Simulation summary

Formula & Symmetry & Functional & Nearest neighbours (Fe–Ni) [Å] & Nearest neighbours (Ni–Rh) [Å] \\
\hline
Fe2Ni5Rh4 & C2/m & r2SCAN & 2.47 & 2.54 \\